Ge₆Se₂Te₃S (space group C2, No. 5) was studied in TASK (remark: doubtful), where its conduction-band effective mass equals 0.21 m_e.